PBEsol on rescaled r²SCAN geometries predicts that a freestanding 1.12-nm-thick (101)-oriented thin film of copper dialuminide (I4/mcm, no. 140) (18 atomic planes, both surfaces ending in Al 0.34 Å above the adjacent Cu plane as cut, ordered H overlayer adsorbed on the upper surface at a coverage of 4.3 atoms nm⁻²) has a DOS(E_F) normalised by the number of atoms in the conductor of 0.348 states/(eV atom).

PBEsol on rescaled r²SCAN geometries gives a freestanding 0.88-nm-thick (100)-oriented thin film of tantalum(III) nitride (Fm-3m, no. 225) (thickness of 4 atomic planes) a Fermi-level DOS per atom of 0.403 states/(eV atom).

LDA on PBEsol geometries gives a random distribution of Cl on the Si sublattice of nickel disilicide (Fm-3m, no. 225) (9% of Si sites, equivalent to 5.8 per 100 total lattice sites) (remark: many defects may have changed form on relaxing) a Fermi-level DOS per atom of 0.29 states/(eV atom).

PBEsol on rescaled r²SCAN geometries predicts that a free-standing 0.87 nm diameter [2-1-10] nanowire of Pd2Si (P-62m) (27 atoms per repeat, as Pd18Si9) (remark: partly reconstructed from the ideal cut) has a Fermi-level DOS per atom of 0.275 states/(eV atom).

RPBE on rescaled r²SCAN geometries predicts that a freestanding 1.91-nm-thick (001)-oriented thin film of rhodium monosilicide (Pnma, no. 62) (atomic layers: 24, termination: Si on Rh (both surfaces), as-cut outer layer spacing: 0.93 Å) has a Fermi-level DOS per atom of 0.305 states/(eV atom).

r²SCAN on PBEsol geometries gives oxygen atoms inserted at random interstitial positions in titanium monosilicide (Pnma, no. 62) (c = 12.0/100 per lattice site) (remark: a cell changed shape, which a film might not allow) a Fermi-level DOS per atom of 0.38 states/(eV atom).

r²SCAN on PBEsol geometries gives a random distribution of Mg on the Ta sublattice of elemental tantalum (Im-3m, no. 229) (c = 3.0/100 per lattice site) a Fermi-level DOS per atom of 1.1 states/(eV atom).

DFT (PBEsol) gives randomly placed Mo atoms on Ni sites in NiSi (Pnma) (3.1 per 100 lattice sites, or 6% of the Ni sites) (remark: a cell changed shape, which a film might not allow) a Fermi-level DOS per atom of 0.30 states/(eV atom).